Compound & Space group & Case & Theory & Remark & Result \\
\hline
2H-WSe2 & P63/mmc & N on Se's site next to O on Se's site & HSE06 & - & binding energy (positive if they attract) (N_Se(0) + O_Se(0) → N_Se–O_Se(0)) 0.03 eV; binding energy (positive if they attract) (N_Se(-1) + O_Se(0) → N_Se–O_Se(-1)) 0.18 eV \\
monoclinic HfO$_2$ & P2$_1$/c & substitutional C on the O site next to substitutional F on the O site & HSE06 & C_O–F_O(+7) has rearranged away from the named sites; C_O–F_O(+7) may not be converged; the host may rearrange around C_O(+6); C_O(+6) may not be converged & binding energy (positive if they attract) (Fermi level at the host's own trapped hole's level) -1.20 eV \\
4H-SiC & - & substitutional B on the Si site next to substitutional S on the C site & r2SCAN & - & binding energy (positive if they attract) (B_Si(-1) + S_C(+2) → B_Si–S_C(+1)) 2.19 eV; binding energy (positive if they attract) (B_Si(-1) + S_C(+1) → B_Si–S_C(0)) 1.70 eV \\
ZnGaInO$_4$ & P2/m & substitutional Al on the Zn site next to a Ga-site vacancy, an ordered alloy & r2SCAN & the host may rearrange around Al_Zn–v_Ga(+1); Al_Zn–v_Ga can rearrange into a lower defect; the host may rearrange around v_Ga(0); v_Ga can rearrange into a lower defect & binding energy (positive if they attract) (Al_Zn(+1) + v_Ga(0) → Al_Zn–v_Ga(+1)) 0.70 eV \\